DFT results

Calculations on rhombohedral CoRh₂Ru₂ (No. 160) with BEEF-vdW yield a calculated band gap of 0.00 eV.

Calculations on Ga2B3N5 (Cm) (+1.5% biaxial strain in the (010) plane) with GW (G₀W₀@r2SCAN) yield a calculated band gap of 4.05 eV.

Calculations on monoclinic Sc₆S₂Se₂Te₅ (No. 12) (pressurized to 1 GPa) with r2SCAN+D3(BJ) yield a calculated band gap of 0.67 eV.

In the lab, unstrained TiS2 (P-3m1) shows a band gap of 0.2 eV (approximate, degenerate semiconductor). Calculations on 1T-titanium disulfide (uniaxial strain ∥ [0001]: +2%) with HSE06+D3(BJ) yield a calculated band gap of 0.58 eV.

Calculations on monoclinic ordered Mg₀.₂₅Cd₀.₂₅Zn₀.₅O (No. 6) (biaxially strained by +1% in the (010) plane) with HSE06@PBE yield a calculated band gap of 2.37 eV.

Calculations on trigonal ScYCs₂Te₄ (No. 164) with HSE yield a calculated band gap of 1.87 eV.

Calculations on LaCoIn5 (P4/mmm) (+1.5% shear strain between [100] and [001]) with GGA-PBEsol yield a calculated band gap of 0.00 eV.

Calculations on rhombohedral PtRh₃Sr₂ (No. 166) (pressurized to 2.5 GPa) with PBEsol+DMFT yield a calculated band gap of 0.00 eV.

Calculations on monoclinic C₁₁H₇N (No. 4) (pressurized to 6 GPa) with N12-SX yield a calculated band gap of 3.01 eV.

With HSE06+D3(BJ), we obtain for triclinic C₂₆H₁₂Se₈ (No. 2) a calculated band gap of 2.14 eV.

With r²SCAN, we obtain for orthorhombic NbHf₂Sb (No. 40) a calculated band gap of 0.00 eV.

Calculations on orthorhombic SnHgS (No. 63) with MS-B86bl yield a calculated band gap of 0.00 eV.

Calculations on orthorhombic AlCu₂Pt₂Co (No. 42) (pressurized to 12 GPa) with GGA-PBEsol yield a calculated band gap of 0.00 eV.

With HSE, we obtain for rhombohedral CoTa (No. 166) a calculated band gap of 0.00 eV.

With r²SCAN, we obtain for Co2Ir (I4/mcm) a calculated band gap of 0.00 eV.

When unstrained CuYO2 (phase not stated) is measured, the optical gap is 3.5 eV. With r²SCAN, we obtain for delafossite CuYO₂ (No. 166) (biaxially strained by +2.4% in the (101̄0) plane) a calculated band gap of 2.74 eV.